## orthorhombic KMgSiTe$_{4}$Tl (I222), Ga$_{Mg}$ defect, 1/4 substitution
GGA-PBEsol results
ΔE$_{sub}$: 1.54 eV

## pyrite-type O$_{2}$Rh
GGA-PBEsol results
cell volume per atom: 9.3 Å^3/atom

## trigonal Pt$_{2}$SSe$_{5}$Ta (P3m1), neutral Ta$_{i}$ defect, relative to the pure elements, supercell of 36 atoms
HSE06+D3(BJ) results
remark: doubtful: it includes the strain energy of another functional's geometry
formation enthalpy: 0.32 eV

## orthorhombic C$_{4}$MoSi$_{3}$ (Pmm2), neutral V$_{Mo}$ defect, relative to the pure elements, supercell of 32 atoms
r2SCAN+SOC results
formation enthalpy: 2.29 eV

## hexagonal diamond Si, Li$_{Si}$ defect, 1/48 substitution
GGA-PBEsol results
remark: doubtful: the moment doesn't fit the electron count, so bands are partly filled on this k-mesh
net spin magnetization integrated over the cell: 1.25 μB
maximum local spin moment: 0.107 μB

## Ti2NbCo3 (Imma), (001) surface, 17.6 Å film
GGA-PBEsol results
density of electronic states g(E) within roughly 0.2 eV on either side of the Fermi level: 0.840 states/eV per atom

## In2Al3P3Sb2 (R3m), Cd substituting for In (next to 1 P and 3 Sb), 1 in 8
AM05 results
computed electronic gap between occupied and empty levels: 0.000 eV

## Zr2CoNi9 (P4/mmm), neutral Co vacancy, 48-atom cell, from the pure elements
PET-OMat-S (machine-learned potential) results
formation enthalpy: 0.88 eV

## rhombohedral AgCuNiSn (R$\bar{3}$m), neutral V$_{Ni}$ defect, calculated in a cell of 32 atoms
GGA-PBEsol results
density of electronic states g(E) within roughly 0.4 eV on either side of the Fermi level: 0.408 states/eV per atom

## rhombohedral CoCu$_{6}$Ni (R3m)
PET-OMat-S (machine-learned potential) results
B$_{0}$: 155 GPa

## cubic IrMnSnTi(110) surface (F$\bar{4}$3m), t$_{film}$ = 8.7 Å
DFT-LDA results
remark: doubtful: it includes the strain energy of another functional's geometry
surface energy: 2.59 J/m²

## TiCu2Al3 (Pm), neutral Ti-on-Al antisite (site 1 of 3), 24-atom cell, from the pure elements
PET-MAD-S 1.6 (machine-learned potential) results
formation enthalpy: 0.23 eV

## Co5Ga4Al (P4/mmm), (110) surface, 6.0 Å film
DFT-LDA results
remark: doubtful: it includes the strain energy of another functional's geometry
surface energy: 2.18 J/m²

## Ti2Ge (P4/nmm), (100) surface, 11.0 Å film
r2SCAN+SOC results
remark: doubtful: it includes the strain energy of another functional's geometry
surface energy: 2.16 J/m²

## tetragonal Ag$_{2}$Ta$_{3}$(110) surface (I4/mmm), t$_{film}$ = 4.7 Å
EAM (force field) results
surface energy: 1.49 J/m²

## orthorhombic Co$_{6}$CuNi$_{3}$ (Amm2)
r2SCAN+rVV10 results
density of electronic states g(E) within roughly 0.4 eV on either side of the Fermi level: 0.767 states/eV per atom
spin polarisation near the Fermi level: -63.94 %
maximum local spin moment: 1.990 μB

## tetragonal CuIn$_{4}$Pd (I422), neutral N$_{i}$ defect, calculated in a cell of 24 atoms
WC results
remark: doubtful
density of electronic states g(E) within roughly 0.4 eV on either side of the Fermi level: 0.344 states/eV per atom

## Ca2RhIr3Sn4 (P-4m2)
r²SCAN results
density of electronic states g(E) within roughly 0.4 eV on either side of the Fermi level: 0.469 states/eV per atom

## Tl3AsSe3 (R3m), (11-20) surface, 9.8 Å film
HSE06@PBE results
IP: 5.05 eV

## TiPdGe (P63mc), (11-20) surface, 8.4 Å film
r²SCAN results
density of electronic states g(E) within roughly 0.2 eV on either side of the Fermi level: 0.621 states/eV per atom

## PtCu2Al (C2/m), (010) surface, 4.2 Å film
GGA-PBEsol results
work function Φ: 4.41 eV

## triclinic C$_{2}$Ge$_{4}$Si$_{5}$Sn (P1), neutral V$_{Si}$ defect (site 4 of 5), relative to the pure elements, supercell of 24 atoms
DFT-LDA results
remark: doubtful: it includes the strain energy of another functional's geometry
formation enthalpy: 0.19 eV

## Hf2Zr2N3 (Cm), S substituting for N (site 3 of 6), 1 in 18
MS0 results
remark: doubtful: the cells may differ in a second way, such as a distortion that only some of them made, so their differences needn't come from the stated change
density of electronic states g(E) within roughly 0.4 eV on either side of the Fermi level: 0.411 states/eV per atom

## Rh2Pd (P-3m1)
GGA-PBEsol results
cell volume per atom: 13.8 Å^3/atom